Computed values

LaTi₃NbN₅ (space group #59), (106) surface plane by DFT (PBEsol) => E_vac − E_F 3.04 eV
V3NiO (space group Cmcm), (010) surface, no spin by r2SCAN meta-GGA => E_vac − E_F 4.17 eV
TiB2 (space group I41/amd), (101) surface by r2SCAN meta-GGA => E_vac − E_F 3.20 eV [measured: TiB2 (P6/mmm): work function = 3.95 eV (Richardson constant 35 A/cm2/K2, thermionic emission)]
KPtIn₃ (space group #129), (001) surface plane by r2SCAN+rVV10 => E_vac − E_F 2.39 eV
ScHf₅N₃ (space group #12), (010) surface plane by r2SCAN meta-GGA => E_vac − E_F 3.53 eV
HfCoGa₅ (space group #123), (113) surface plane, NM calculation by r2SCAN meta-GGA => E_vac − E_F 4.33 eV
BeAl₂SnN₄ (space group #26), (010) surface plane by r2SCAN meta-GGA => E_vac − E_F 5.25 eV
Th₅Bi₃ (space group #193), (0001) surface plane by r2SCAN+rVV10 => E_vac − E_F 3.13 eV